Computed values

[PBE] LiNiO6Cl (P312), +2% (11-20) biaxial strain: directional harmonic mean hole mass ⟨1/mh*⟩⁻¹ = 4.195 m_0, strain energy per atom = 3.211 meV/atom, mean in-plane stress σ∥ (positive = tensile) = 2.947 GPa
[MACE-MPA-0 (machine-learned potential)] La2ScAlO6 (I4/m), +1% (001) biaxial strain: mean atomic volume = 12.4 Å³ per atom
[r2SCAN+rVV10] ZnGeO2 (P4mm) (remark: doubtful): directional harmonic mean hole mass ⟨1/mh*⟩⁻¹ = 0.908 m_0
[PBEsol] RbLaSn2O6 (I-42m): formation energy = -2.15 eV/atom
[PBE] Dy9Cr4B (P6_3/mmc): unit-cell parameter a = 8.889 Å, lattice parameter c = 9.590 Å
[GFN1-xTB (tight binding)] B3NP2 (P3m1), ε_[11-20] = -0.75%, uniaxial: directional harmonic mean hole mass ⟨1/mh*⟩⁻¹ = 0.370 m_0, strain energy per atom = 0.600 meV/atom, uniaxial stress (+ tensile, − compressive) = -2.579 GPa
[PET-OMat-S (machine-learned potential)] Pb2HfZrO6 (I4mm), -2% (110) biaxial strain: strain energy per atom = 9.818 meV/atom, mean in-plane stress σ∥ (positive = tensile) = -5.681 GPa
[r2SCAN+D3(BJ)-ATM] PtS2 (P-3m1), -0.8% (0001) biaxial strain (remark: doubtful: it relaxed to a cell whose proportions differ from the given one's by over 8%): lowest optical phonon frequency at Γ (imaginary shown as negative) = 306.2 cm⁻¹